Computed values

| Crystal | Space group | System | Theory | Remark | Result |
|---|---|---|---|---|---|
| rhombohedral MnCoLa₂O₆ (112̄0) | - | thickness t = 10.9 Å | SevenNet-0 (machine-learned potential) | - | surface energy σ 0.79 J m-2 |
| AlZr₃C₂ MAX phase | - | point defect Ca_Zr (6-fold site), substituted fraction x = 1/18 | r2SCAN+SOC | - | ΔE_sub 3.50 eV |
| Al₄Cu₂Fe (101) | I4/mmm, No. 139 | thickness t = 11.5 Å | r2SCAN | - | electronic density of states near the Fermi level (within about 0.2 eV) 0.434 states/eV per atom |
| Ga₂Al₂La₃ | Immm, No. 71 | - | r2SCAN | - | volume 27.3 Å^3/atom |
| Ga₄In₂Te₅Se | Cm, No. 8 | - | r2SCAN+D3(BJ)+SOC | doubtful: it includes the strain energy of another functional's geometry | E_form -0.45 eV per atom |
| Sn₄AgAuNi₂ (010) | C2/m, No. 12 | thickness t = 6.1 Å | PBEsol | - | surface energy σ 1.07 J m-2 |
| Zr₃O (101̄0) | R3̄c, No. 167 | thickness t = 4.8 Å | HSE06 | doubtful: it includes the strain energy of another functional's geometry | surface energy σ 1.90 J m-2 |
| Fe₅Sb₃As | Imm2, No. 44 | - | PBEsol | - | volume 15.2 Å^3/atom |
| Ni5Ga4Al | P4/mmm | (110) surface, 8.2 Å film | PBEsol | - | electron work function 4.83 eV |
| LiAlH4 | I41/a | - | HSE06 | - | computed widest gap in the density of states around EF 5.041 eV; computed HOMO-LUMO energy gap ΔEHL 5.041 eV |
| Cu₂K₄RaRb₅Sb₄ | Cm, No. 8 | close dopant pair | r2SCAN | doubtful: the moment doesn't fit the electron count, so bands are partly filled on this k-mesh | computed widest gap in the density of states around EF 1.243 eV; computed HOMO-LUMO energy gap ΔEHL 0.000 eV |
| Pt₄SeS₇ | Pm, No. 6 | - | HSE06+D3 | - | computed bandgap 1.40 eV |
| Ta5WMo6 | Immm | (001) surface, 20.3 Å film | r2SCAN | - | electronic density of states near the Fermi level (within about 0.2 eV) 0.661 states/eV per atom |
| GaMn₂ZrHf₃Sb₂ | Amm2, No. 38 | - | PET-OMat-S (machine-learned potential) | not the ground state; doubtful: the cell and its end members may not have kept one structure | Hf₃Zr₃GaSb₂–Hf₃Mn₃GaSb₂ mixing energy (P6̄2m endmembers as reference) 46.59 meV atom⁻¹ |
| hexagonal YGaO3 | P63cm | P substituting for O (site 3 of 4), 1 in 18 | OFR2 | - | total spin magnetic moment of the cell 1 μB; maximum local spin moment 0.254 μB |
| MoTaS₂Se₂ | Pmc2₁, No. 26 | neutral point defect Se_S (next to 1 Mo and 2 Ta), 24-atom host supercell | r2SCAN+D3(BJ) | - | electronic density of states near the Fermi level (within about 0.4 eV) 0.435 states/eV per atom |
| GaIr₃Y₂ | P6₃/mmc, No. 194 | neutral point defect Vac_Y, 36 atoms per supercell, pure elements as reference | HSE06 | doubtful: it includes the strain energy of another functional's geometry | defect formation energy 3.47 eV |
| AuAg2In | I-4m2 | - | PET-OMat-S (machine-learned potential) | - | E_form -0.11 eV per atom |
| CsH₂I | Pmmn, No. 59 | - | LDA | - | me* 1.02 m₀ |
| La3Ru2Sn7 | P2/m | Pb substituting for Sn (site 3 of 4), 1 in 14 | r2SCAN | - | ΔE_sub 0.47 eV |
| HRhS₂ | Pmn2₁, No. 31 | free-standing 2D crystal, 3L | r2SCAN+D3(BJ) | - | harmonic average of the effective mass of holes over crystal directions 1.061 m₀ |
| Y3PdZn3Si2 | P-62m | (10-10) surface, 17.6 Å film | r2SCAN+SOC | - | electron work function 2.98 eV |
| Y2TiInN | P4/mmm | - | HSE06 | - | maximum local spin moment 1.015 μB |
| YGe2TaO8 | I-4m2 | - | PBEsol | - | average high-frequency dielectric constant 4.517; energy at which optical absorption first reaches 10 per micrometre 4.103 eV; 589 nm reflectivity 14.50 %; refractive index at a wavelength of 589 nm 2.230; extinction coefficient at 589 nm 0.000; refractive index at a wavelength of 193 nm 2.343 |